At the r2SCAN level, Ti2Se3 (Cc) shows a ρλ product along the least favorable axis of 303 ×10⁻¹⁶ Ω m².
At the r2SCAN level, Y2Rh3IrGe4 (P-4m2) shows an yttrium 4d occupation number per atom of 2.0, an E_F-referenced center of mass of the occupied Y 4d partial DOS of -2.93 eV, a rhodium 4d occupation number per atom of 8.4, an E_F-referenced center of mass of the occupied Rh 4d partial DOS of -3.21 eV, an iridium 5d occupation number per atom of 8.1 and an E_F-referenced center of mass of the occupied Ir 5d partial DOS of -3.47 eV.
According to r2SCAN+rVV10, C8H21NO3Se (P-1, No. 2) has a carbon 2p occupation number per atom of 3.1, a VBM-referenced center of mass of the occupied C 2p partial DOS of -4.85 eV, a hydrogen 1s occupation number per atom of 0.7, a VBM-referenced center of mass of the occupied H 1s partial DOS of -5.24 eV, an oxygen 2p occupation number per atom of 4.9 and a VBM-referenced center of mass of the occupied O 2p partial DOS of -2.21 eV.
At the HSE06 level, SrCa7Mn6Ti2O22 (P1) shows a largest unsigned sphere-projected magnetic moment among manganese sites of 3.27 μB.